Computed values

r2SCAN predicts that the recoil ejection of HfBr from the surface of initially clean amorphous HfO2 in which O is replaced by 2 Br, 2.5 per square nanometre (kick away from the surface along its normal, on HfBr as a whole incl. bridging ligands, 3 Hf-O, 3 Hf-Br and 1 Br-Hf anchoring bonds, Hf 1.62 Å below the topmost atom, 1.19 nm² cell, 0 K) (remark: a learned potential made the glass) has a mean Hf–O anchoring bond length, pre-kick of 1.99 Å, a mean Hf–Br anchoring bond length, pre-kick of 2.94 Å, a bond length d_Br–Hf to the substrate before the impulse of 2.79 Å, a d_Hf–Br (intragroup, before kick) of 2.72 Å, an initial net Bader charge of the group of 1.83 e and a Bader effective charge of the struck hafnium atom before momentum transfer of 2.45 e.